[HSE12] ScRh2Ni intermetallic [P4/mmm]: N(E) within ~0.4 eV of E_F = 0.617 states/eV per atom
[PBEsol] FePt4 intermetallic [I4/m], (100)-oriented surface, 9.2 Å film: E_vac − E_F = 5.3 eV
[r2SCAN+SOC] CaMgIn intermetallic [Pnma] (remark: doubtful: it includes the strain energy of another functional's geometry): formation enthalpy = -0.4 eV/atom
[r2SCAN+SOC] K2OsO2Cl4 [I4/mmm] (remark: doubtful: the cells may differ in a second way, such as a distortion that only some of them made, so their differences needn't come from the stated change): theoretical band gap = 2.1 eV